Simulation summary

Crystal & Symmetry & measured & Functional & Remark & Result \\
\hline
Sr3CaMnO6 & No. 167 & - & r²SCAN+U & - & electrons per atom (filled shells, Mn 3d) 4.8; band centre from the valence band top (filled shells, Mn 3d) -3.29 eV; electrons per atom (filled shells, O 2p) 5.2; band centre from the valence band top (filled shells, O 2p) -1.44 eV \\
Ta3Mo5 & No. 71 & - & r²SCAN & metallic, and in good metals electrons carry most of the heat & bulk over shear modulus 2.26; longitudinal sound speed 5.53 km/s; transverse sound speed 2.92 km/s; mean sound speed 3.26 km/s; Debye temperature 383 K; minimum lattice thermal conductivity 0.98 W/(m K) \\
Ba6PtAgAu & No. 163 & - & r²SCAN & - & mean Bader basin volume (Ba) 45.3 Å³; mean Bader basin volume (Pt) 48.4 Å³; mean Bader basin volume (Ag) 59.3 Å³; mean Bader basin volume (Au) 51.6 Å³ \\
GaO & Immm & - & r²SCAN & - & bulk modulus 112 GPa \\
Tm2In & No. 194 & - & r²SCAN & - & states at the Fermi level per eV per atom of its element (Tm 5d) 1.23; states at the Fermi level per eV per atom of its element (In 5s) 0.012; states at the Fermi level per eV per atom of its element (In 5p) 0.24 \\
AgCr2Se4 & No. 227 & - & r²SCAN & - & site moments (Ag) -0.08 μB; site moments (Cr) 2.90 μB; site moments (Se) -0.18 μB \\
Ag3CoF6 & No. 71 & - & r²SCAN+U & - & calculated band gap 1.26 eV \\
HoRh2 & Fd-3m & - & r²SCAN & - & reflectance (450 nm) 61 %; reflectance (550 nm) 61 %; reflectance (633 nm) 69 %; reflectance (650 nm) 69 % \\
Ta3SbS8 & No. 186 & - & r²SCAN & - & states at Fermi level with spin-orbit coupling 0.31 per eV per atom \\
In2S3 (diindium trisulfide) & No. 11 & In2S3 (β, I41/amd): band gap = 2.0 eV & HSE & - & calculated band gap 2.32 eV \\
RuIrGa2 & No. 225 & - & r²SCAN & - & reflectance (450 nm) 45 %; reflectance (550 nm) 40 %; reflectance (633 nm) 35 %; reflectance (650 nm) 33 % \\
C8H8Br2 & No. 14 & - & r²SCAN+rVV10 & - & mean Bader charge (C) -0.03 e; mean Bader charge (H) 0.08 e; mean Bader charge (Br) -0.19 e \\